Calculated properties

Task: estimate the DFT (PBEsol) result for tetragonal Ti2MnRu3 (space group P4/mmm) (on the lattice of V2MnRu3).
Answer: density of electronic states g(E) within roughly 0.2 eV on either side of the Fermi level 0.748 states/eV per atom, spin polarization ratio near the Fermi energy 66.23 %, maximum spin magnetic moment on a single atom 2.885 μ_B, E_MAE (easy axis > 0) -0.031 meV atom⁻¹, magnetocrystalline anisotropy constant K (K > 0 for an easy axis) -0.378 MJ/m³ and orbital moment of the most magnetic element 0.017 μ_B

Q: What does WC give for tetragonal Sc5Ag4In (space group P4/mmm) (+1.5% biaxial strain in the (001) plane)?
A: The density of electronic states g(E) within roughly 0.2 eV on either side of the Fermi level is 0.905 states/eV per atom.

Task: estimate the vdW-DF-C09 result for cubic Ca8Co (space group Fm-3m) (+0.75% uniaxial strain along [110]) (remark: doubtful).
Answer: density of electronic states g(E) within roughly 0.2 eV on either side of the Fermi level 0.683 states/eV per atom

Q: What does PBEsol+SOC give for tetragonal MnCoZn2 (space group P4/mmm)?
A: The density of electronic states g(E) within roughly 0.2 eV on either side of the Fermi level is 0.719 states/eV per atom, the maximum spin magnetic moment on a single atom is 3.043 μ_B and the largest orbital moment magnitude on any atom is 0.067 μ_B.

Q: What does DFT (r2SCAN) give for 1T-Nb2CS2 (space group P-3m1) (at 1.5 GPa)?
A: The density of electronic states g(E) within roughly 0.2 eV on either side of the Fermi level is 0.281 states/eV per atom.

Task: estimate the MS-PBEl result for orthorhombic CaAg4P2 (space group Cmmm).
Answer: density of electronic states g(E) within roughly 0.2 eV on either side of the Fermi level 0.251 states/eV per atom

Q: What does MS0 give for Ag5Cu3 (space group I4mm) (-2% uniaxial strain along [100])?
A: The density of electronic states g(E) within roughly 0.2 eV on either side of the Fermi level is 0.253 states/eV per atom.

Task: estimate the optB86b-vdW result for Pb4Ge3Sn (space group Cmm2) (+3% biaxial strain in the (100) plane).
Answer: density of electronic states g(E) within roughly 0.2 eV on either side of the Fermi level 0.342 states/eV per atom

Task: estimate the OFR2 result for monoclinic Lu2Mo2C3 (space group C2/m) (+1.5% biaxial strain in the (001) plane).
Answer: density of electronic states g(E) within roughly 0.2 eV on either side of the Fermi level 0.325 states/eV per atom

Task: estimate the r²SCAN+rVV10 result for monoclinic Co2Pd3Ni3 (space group Pm).
Answer: density of electronic states g(E) within roughly 0.2 eV on either side of the Fermi level 0.864 states/eV per atom, spin polarization ratio near the Fermi energy -74.08 % and maximum spin magnetic moment on a single atom 2.154 μ_B

Task: estimate the hybrid DFT (HSE06) result for cubic Mg2Sc6O (space group Fm-3m) (-3% biaxial strain in the (110) plane).
Answer: density of electronic states g(E) within roughly 0.2 eV on either side of the Fermi level 0.684 states/eV per atom, energy relative to the unstrained structure 18.69 meV atom⁻¹ and mean in-plane normal stress in the tension-positive convention -5.034 GPa

Q: What does DFT (r2SCAN) give for Mg2Ga2Sn3 (space group P-1) (on the lattice of In2Ga2Sn3)?
A: The density of electronic states g(E) within roughly 0.2 eV on either side of the Fermi level is 0.448 states/eV per atom.